Calculated properties

At the rigid-ion Morse (force field) level, TiGe$_2$O$_6$ (C2) shows an average volume per atom of 18 A^3/atom.
According to DFT-PBE, Si$_2$CSn (R3m) has an average volume per atom of 18 A^3/atom.